Computed values

1. Hf₀.₅Zr₀.₅O₂ with the monoclinic P21/c structure, Be acceptors on 3.12% of the cation sublattice, O-site vacancies (1.56%) providing charge compensation, Zr₁₆Hf₁₅BeO₆₃ SQS supercell, one configuration, matched to the polar phase's (111) plane at 0% biaxial strain, own lowest-energy orientation: HSE06 on r2SCAN+rVV10 geometries (remark: not checked against measurements; the monoclinic phase is strongly distorted) computed Eg (counting any defect levels) 5.58 eV
2. Si (Fd3̄m), tensile loading in the [211] direction, uniaxial stress state: RPBE true tensile stress at 15% strain 17.6 GPa, true tensile stress at 17.5% strain 18.7 GPa, true tensile stress at 20% strain 19.1 GPa, true tensile stress at 22.5% strain 18.8 GPa, true tensile stress at 25% strain 17.1 GPa
3. tetragonal (P42/nmc) ZrO₂:Y with Y at a cation-site fraction of 12.5% and compensating V_O at an O-site fraction of 3.12%, Zr₂₈Y₄O₆₂ SQS supercell, one configuration, matched to the polar phase's (111) plane at 0% biaxial strain, own lowest-energy orientation: r2SCAN+rVV10 (remark: the tetragonal cell is distorted, and is tetragonal only on average) effective coordination number (ECN) of Y 7.8, mean Y bond length 2.341 Å, effective coordination number (ECN) of Zr 6.7, mean Zr bond length 2.154 Å, effective coordination number (ECN) of O 3.5, mean O bond length 2.173 Å
4. quartz (SiO₂) (P3₂21), Os incorporated on the Si sublattice, net magnetization 3 μB (q = -1), 2 μB (q = -2), metastable geometry for q = -2: DD-r2SCAN (remark: such values missed their lab check) emission linewidth at 0 K for hole capture by the -2 charge state 0.63 eV
5. unimolecular decomposition of TiH₂Cl₂(g) to TiH₂Cl(g) and Cl(g): CCSD(T)//ωB97X-D3(BJ) (remark: not checked against measurements; some of this molecule's thresholds have a large triples correction) BDE at 0 K 4.48 eV
6. amorphous In-Zn oxide (In:Zn = 1:3), O atom (neighbours Zn at 1.98 Å (which has 3 O), Zn at 2.06 Å (4 O), In at 2.16 Å (5 O), Zn at 2.21 Å (4 O); 1.69 Å from the defect) at an O vacancy (charge +1; the missing O was bonded to 1 In and 3 Zn; nearest metals Zn at 1.6 Å, In at 2.1 Å, Zn at 2.1 Å, Zn at 2.5 Å and Zn at 3.1 Å): HSE06 on r2SCAN geometries (remark: not checked against measurements; a learned potential made the glass; it may ionize in a larger cell; this form is never the stable one in HSE06) one-third of the trace of the ¹⁷O hyperfine tensor -75.4 MHz, smallest-magnitude principal value of the ¹⁷O hyperfine tensor -65.2 MHz, intermediate-magnitude ¹⁷O A-tensor principal component -65.7 MHz, ¹⁷O hyperfine coupling Azz (largest-magnitude principal value) -95.3 MHz
7. isolated neutral Ne–Se atom pair, lowest-energy state found, zero impact parameter, as a function of c.m. collision energy: scalar-relativistic MP2 (remark: not checked against measurements) minimum interatomic separation R_min in a collision at 1 eV 2.151 Å, minimum interatomic separation R_min in a collision at 3 eV 1.762 Å, minimum interatomic separation R_min in a collision at 10 eV 1.372 Å, minimum interatomic separation R_min in a collision at 30 eV 1.114 Å, minimum interatomic separation R_min in a collision at 100 eV 0.869 Å, minimum interatomic separation R_min in a collision at 300 eV 0.660 Å
8. OH-terminated α-Al₂O₃(0001) with a bridging-OH coverage of 15.3 per nm², reaction O-H* + O-SiH2(NHtBu)* → (O)2SiH2* + tBuNH2 (later ligand exchange; following O-H* + SiH2(NHtBu)2 → O-SiH2(NHtBu)* + tBuNH2; the grafted Si is bonded to one O of the surface), lateral cell area of 1.37 nm²: HSE06-D3(BJ)//r2SCAN+rVV10 (remark: not checked against measurements) reaction energy to the separated products at the best site found 0.52 eV
9. ZrNbP (Pnma), r2SCAN structure, axes b < a < c: r²SCAN Sharvin conductance per unit area through the (001) plane 0.398 ×10¹⁵ S/m², Sharvin conductance per unit area through the (100) plane 0.407 ×10¹⁵ S/m², Sharvin conductance per unit area through the (010) plane 0.351 ×10¹⁵ S/m², Sharvin conductance per unit area through the (110) plane 0.366 ×10¹⁵ S/m², Sharvin conductance per unit area through the (101) plane 0.406 ×10¹⁵ S/m², Sharvin conductance per unit area through the (011) plane 0.356 ×10¹⁵ S/m²
10. gas-phase abstraction pathway from NbI₅ + CH₃ to NbI₄ + CH₃I: ωB97X-D3(BJ) S(products) − S(reactants) at 298 K and 1 bar 18.1 J/(mol K), zero-point vibrational energy contribution to the heat of reaction 17.2 kJ/mol
11. elementary step AlH(CH₃)₂Cl* + RhCl₂* → Al(CH₃)₂Cl* + RhHCl₂* on Al/Rh-terminated RhAl(110): r2SCAN+rVV10//rev-vdW-DF2 (remark: the same calculation in rev-vdW-DF2 missed its lab check; a bond is so stretched that an adsorbate may be little more than its pieces; close to its periodic image, so may depend on the cell's size; only an estimate, as no saddle converged; further bonds break past the saddle) activation energy Ea (reference: reactants adsorbed separately) 0.82 eV
12. gaseous AsH2(OEt), name: ethoxyarsine: ωB97X-D3(BJ) E_ZPE 2.367 eV
13. amorphous Ga2O3, O atom (bonded to 3 Ga; 2.68 Å from the defect) (the lower in coupling of 2 such) at an O vacancy holding one H (charge -1; as H on metal; the missing O was bonded to 3 Ga; nearest metals Ga at 1.1 Å, Ga at 1.6 Å, Ga at 2.5 Å, Ga at 3.1 Å and Ga at 3.4 Å): r²SCAN (remark: such values missed their lab check; a learned potential made the glass; metals trap two of the electrons, and in HSE06 such forms are almost never as stable as charge +1) oxygen-17 quadrupolar coupling C_Q -6.16 MHz, EFG tensor asymmetry 0.70
14. regular Si-O bond near the interface of SiO2 on the polar faces of 4H-SiC, 0.1 Å into the amorphous SiO2 from interface 1, the Si face, (0001), of 4H-SiC against SiO2, total charge 0, reaction: Si-O + H2O → Si-OH + H-O: r²SCAN (remark: one path at one site in one model; the bonds that change differ from those named; not checked against measurements) initial-state energy on the reaction path, measured from the bare neutral site and isolated H₂O -2.94 eV, relative energy of the final state (zero: separated neutral site and H₂O gas molecule) 2.09 eV
15. amorphous indium-zinc oxide (2:1 In:Zn), O atom (neighbours Zn at 1.97 Å (which has 4 O), In at 2.09 Å (3 O), In at 2.31 Å (6 O), In at 2.40 Å (5 O); 3.37 Å from the defect) at an O vacancy holding one H (charge 0; as H on metal; the missing O was bonded to 3 In; nearest metals In at 1.7 Å, Zn at 2.4 Å, In at 2.5 Å, Zn at 2.5 Å and Zn at 3.2 Å): r²SCAN (remark: not checked against measurements; a learned potential made the glass; the structure isn't a minimum in HSE06; it may ionize in a larger cell; this form is never the stable one in HSE06) one-third of the trace of the ¹⁷O hyperfine tensor -25.4 MHz, smallest-magnitude principal value of the ¹⁷O hyperfine tensor -12.7 MHz, intermediate-magnitude ¹⁷O A-tensor principal component -12.8 MHz, ¹⁷O hyperfine coupling Azz (largest-magnitude principal value) -50.7 MHz
16. β-phase Si₃N₄ (0001) surface functionalized with NH₂ at 6.0 groups/nm² and NH at 6.0 groups/nm², etch step (*N)SiF3 + MeOH(g) → *NH + SiF3(OCH3)(g) (MeOH breaking the last Si-N back bond; once the site has reacted with 2 HF; the site also has a dative bond), 1.50 nm² slab model: rev-vdW-DF2//r2SCAN+rVV10 (remark: r2SCAN+rVV10 missed its lab check on barriers; the reference surface relaxed to a lower form) barrier height ΔE‡ above the adsorbed pre-reaction complex 0.91 eV, transition-state energy relative to the separated reactants 0.38 eV, activation energy of the reverse reaction starting from the adsorbed products 1.33 eV